Computed values

With PBEsol, we obtain for the band of the Hf-O stretch of OH bonded to Hf and La (one mode per cell) at the reacting site after the step O-HfCl3* + H2O → O-HfCl2(OH)* + HCl (earlier: HfCl4 binds at O-H and loses Cl as HCl) on hydroxylated hexagonal La₂O₃(0001) surface with 10.0 OH/nm² (1.2 nm² supercell) (remark: one of several forms of this termination; the product may have lower forms) a mean length of the bonds involved in the stretch of 2.060 Å. With PBEsol on HSE06 geometries, we obtain for the Al_Zr-Ti_Hf associate in Hf1 O4 Zr1 (Pc) (polar orthorhombic phase, Hf and Zr in alternate (001) planes, charge -2, spin 1/2, about C1 symmetry, nucleus: O with 1 Ti at 2.03 Å, 1 Zr at 2.06 Å and 1 Hf at 2.11 Å, 2.03 Å from the atom with the most spin) an a_iso(¹⁷O) of 4.50 MHz, an anisotropic part b of the ¹⁷O hyperfine interaction (A∥ = a_iso + 2b) of -1.59 MHz, an oxygen-17 quadrupole coupling constant (QCC) of 1.55 MHz and a spin-up minus spin-down electron count in the atom's Voronoi cell of 0.010 electrons. With HSE06, we obtain for C on Si's site with added H near the interface of nitrided SiO2 on the polar faces of 4H-SiC (interface 1, nitrided SiO₂ against the Si face ((0001)) of 4H-SiC, 5.8 Å into the 4H-SiC) (remark: one site in one model) a net magnetic moment (spin only) in charge state +1 of 0.00 Bohr magnetons. With HISS, we obtain for oxygen interstitial (O_i) in low-density amorphous InGaZnO₄, density 5.53 g/cc (at a site where it rests at charge 0 as a peroxide ion, with O bonded to Zn at 2.00 Å, In at 2.16 Å, and O bonded to Zn at 2.06 Å, Zn at 2.11 Å, In at 2.28 Å) (remark: a learned potential made the glass; not checked against measurements, and a related check on crystals missed; a single hole may be bound too weakly; one site in one model; includes a lasting rearrangement of the glass) a (-/2-) thermodynamic transition level below the conduction band edge of 1.72 eV and a (-/2-) thermodynamic transition level above the valence band edge of 1.72 eV. With rev-vdW-DF2, we obtain for CH₃CH(CH₃)O* on Pt(111) a net adsorbate charge (Bader partitioning of the electron density) of -0.32 e, an adsorption-induced work function shift Δφ for a surface area of 1.29 nm² per adsorbate of -0.74 eV and a largest harmonic frequency of the adsorbed species of 3018 1/cm. Calculations on Ni(dmap)2 adsorbed on Al/Ni-terminated NiAl(110) precovered with 4.9 C2H5 per nm² (1.64 nm² cell, dmap: 1-dimethylamino-2-propoxide) with optB88-vdW//rev-vdW-DF2 (remark: the same calculation in rev-vdW-DF2 missed its lab check on clean surfaces) yield a ΔE_ads (negative for stable adsorption) of -1.10 eV. With r2SCAN+rVV10, we obtain for the reaction Zr(C2H5)3* + F* + Zn(C2H5)2(g) → Zr(C2H5)4* + ZnF(C2H5)(g) at a top Zr atom (originally bonded to 6 F) on ZrF₄ in amorphous form (surface unit cell of 1.39 nm²) (remark: not checked against measurements; one site of one small amorphous model) a reaction energy of the ligand's uptake of 1.76 eV. Calculations on a Ga atom (bonded to 5 O; 3.70 Å from the defect) at an O vacancy (charge 0; the missing O was bonded to 3 In and 1 Ga; nearest metals In at 1.9 Å, In at 2.1 Å, In at 2.4 Å, Ga at 2.4 Å and Ga at 3.7 Å) in In-Ga-Zn oxide (amorphous, 3:2:1 metal atomic ratio) with r2SCAN (remark: such values missed their lab check; a learned potential made the glass; it may ionize in a larger cell) yield a ⁷¹Ga quadrupolar coupling constant C_Q of -22.6 MHz and an asymmetry parameter η of the electric field gradient tensor of 0.37. With rev-vdW-DF2, we obtain for H₂ adsorbed on silicon-terminated PtSi(011) (lattice axes b < a < c) with a precoverage of 6.3 Cl per nm² (1.58 nm² surface supercell) (remark: this method missed its lab check on clean surfaces; an adsorbed state may be short-lived) an adsorption energy difference from the bare surface (positive if weaker) of 0.00 eV. Calculations on the Au_Si-B_Si associate in diamond cubic Si (Fd3̄m) (N↑ − N↓ equivalent to 1 μB at q = +1 and 2 μB at q = 0) with HSE06 (remark: the spin is unsure) yield a ΔQ (+1/0) of 1.36 amu^½ Å and a peak atomic displacement for the +1/0 charge-state pair of 0.08 Å. With PBEsol on r2SCAN+rVV10 geometries, we obtain for a slab model of the antipolar orthorhombic Pbca HfO₂ (100) surface (free-standing, 6 cation layers) (Miller indices referred to a 10.0 × 5.2 × 5.0 Å cell, 2 H₂O adsorbed per 26 Å² surface cell on each side) (remark: the same calculation in r2SCAN+rVV10 missed its lab check; the bare film is only metastable) an E_ads per H₂O on the clean slab (negative if exothermic) of -1.726 eV. Calculations on the point defect Taᵢ in Al3 In1 P4 (P4̄3m) (atomically ordered alloy, growth limit most favourable to defect formation, tantalum chemical potential of -1.29 eV measured from the element) with r2SCAN with HSE06 band edges (remark: a lower state may be missing; the defect may not keep this charge in a larger cell; an unsure finite-size correction; not checked against measurements) yield an E_form at the VBM (q = +5) of 2.04 eV. Calculations on the C_O-Sr_Zr associate in monoclinic ZrO₂ (charge +2, at a 3-fold site of O, C1 symmetry, local vibrational mode: the 3rd highest of 3) with r2SCAN (remark: its lab check passed, but had no case like this; the structure may be metastable in r2SCAN) yield a ν_harm of 856 1/cm and an ω_harm (¹²C → ¹³C at the defect's C) of 852 1/cm. With HSE06, we obtain for the point defect Br_C in zinc blende SiC (charge state +1) (remark: from a small supercell, whose images affect the defect strongly) a Br–Si distance to the 4 nearest Si neighbors of 2.36 Å and a k_stretch(Br–Si) for the 4 nearest Si atoms of 4.1 eV/Å². Calculations on the aqueous cleavage of the Ga-As bond of Ga(OH)2(H2O)-AsH2 (a cluster model of GaAs) by HF (4 further explicit waters, etchant at 1 mol/L, an alternative to the lowest path found, direct path with no adduct) with r2SCAN-D4/SMD//B3LYP-D4 (remark: this method missed its lab check; the metal has fewer neighbors than in many solids, so may react far more easily than its film; the metal may hold too few waters; ωB97M-V's barriers on metals are below measured ones) yield a free energy of activation ΔG_act (25 °C, max. rise from reactants or any prior minimum) of 78.7 kJ mol⁻¹. Calculations on the ligand transfer F* + Si(CH3)3(NMe2) → NMe2* + SiF(CH3)3, which hands NMe2 to a top In atom (originally bonded to 6 F) on (011̄2) surface of InF₃ (surface unit cell of 1.17 nm²) with r2SCAN+rVV10 (remark: this method missed its lab check on barriers; a lower path may exist; includes a rearrangement after desorption) yield an overall activation energy with desorption included, taken as the largest climb from any state to a later one of 0.88 eV.